DFT results

Crystal; Space group; System; Method; Remark; Result
HfZrO4; Pc, monoclinic; C-C pair (C_O–C_O), atomically ordered alloy, global-minimum geometry for each charge state q; DD-r2SCAN; not checked against measurements; "lowest principal value of the elastic dipole (positive if it expands the crystal) (charge +2, Fermi level at the valence band top) 4.2 eV; middle principal value of the elastic dipole (positive if it expands the crystal) (charge +2, Fermi level at the valence band top) 6.5 eV; highest principal value of the elastic dipole (positive if it expands the crystal) (charge +2, Fermi level at the valence band top) 21.2 eV"
Mo; Im-3m; Al-Cl pair (Al on Mo's site and Cl on Mo's site), 108-site supercell, 5.13 Å apart, on lattice sites 5.23 Å apart, sharing no host neighbours; DFT-r2SCAN; -; "change in the relaxation volume on pairing 0.0 Å³; largest displacement of a host atom 0.08 Å; Bader charge of Al 1.05 e; shortest Al-Mo distance 2.76 Å; displacement of Al off the lattice site 0.01 Å; Bader charge of Cl -0.79 e"
alpha-quartz SiO2; -; Hf-S pair (Hf_Si–S_O), charge +1, spin 1/2, about C1 symmetry, nucleus: O with 1 Si at 1.61 Å and 1 Hf at 1.89 Å, 2.9 Å from the atom with the most spin; DFT-HSE06; -; net p spin on the atom (in its PAW sphere) 0.013 electrons
(101)-oriented ZnF2 surface; -; reaction ZnCl* + F* → Zn vacancy + ZnFCl(g) at a top Zn atom (originally bonded to 5 F), 1.32 nm² supercell; RPBE//r2SCAN+rVV10; not checked against measurements; desorption energy of the etch product 1.67 eV
amorphous In-Ga-Zn-O (In:Ga:Zn = 5:1:6); -; "Ga atom (bonded to 4 O; 3.25 Å from the defect) at an O vacancy with one H 2.7 Å away (charge -1; as H on metal; the missing O was bonded to 2 In and 2 Zn; the metals nearest to the vacant site are In at 1.7 Å, Zn at 1.9 Å, In at 2.0 Å, Zn at 2.7 Å and Ga at 3.6 Å)"; HSE06 on r2SCAN geometries; "such values missed their lab check; a learned potential made the glass; it may ionize in a larger cell; metals trap two of the electrons, and in HSE06 such forms are almost never as stable as charge +1; the sign means little, as η is near 1"; quadrupole coupling C_Q of ⁷¹Ga 21.3 MHz
TiSi2O6 in the amorphous state; -; one Xe atom, at one cell's bottleneck, in a ring of 4 Ti, 4 Si and 8 O atoms, centred 1.49 Å from the nearest atom of the undisturbed glass, closest contact Xe to O 2.76 Å; r2SCAN+rVV10; "a learned potential made the glass; bonds of the glass change"; "length of the hop over the barrier 6.7 Å; largest net move of an atom of the glass in the hop over the barrier 0.7 Å; barrier of that single hop from its shallower side (at coarser settings) 1.94 eV; barrier of that single hop from its deeper side (at coarser settings) 2.20 eV"
Si0.5Ge0.5(100)-(2×1) slab with every dimer atom bonded to a single F; -; "etch step F2(g) → 2 F (together on a further Si), with the surface's Ge-Si and Si-F parted, and Ge-F formed (the first reaction of F2 near the Ge-Si back bond of (*Si)GeF3; once the site has reacted with 2 F2), near the site: one Si atom starts bonded to Si at 2.35, Si at 2.37, Si at 2.37, Ge at 2.38 Å, 1.22 nm² cell"; HSE06-D3(BJ)//r2SCAN+rVV10; "not checked against measurements; one random arrangement of the alloy"; "adsorption energy before reaction (negative if bound) -0.05 eV; reaction energy (from the separated reactants to the product) -6.62 eV"
Re; P63/mmc; free-standing 1.78 nm thick (0001) film, 8 atomic layers, 300 K, current along [1-100]; DFT-r2SCAN; not checked against measurements; "ballistic conductance per width 23.4 G₀/nm; ballistic conductance per cross-sectional area 1.02 ×10¹⁵ S/m²; ratio to the bulk's ballistic conductance per area 0.913; ratio to the bulk's conductivity (at the same constant relaxation time) 0.982"